{"formula": "As diffusion along the Σ5 (310)[001] symmetric tilt grain boundary in fcc Rh", "xc": "RPBE", "remark": "the same calculation in r2SCAN missed its lab check", "As_Rh–V_Rh pair migration barrier along [001] [eV]": 1.07, "As_Rh–V_Rh pair migration barrier along [13̄0] [eV]": 1.01}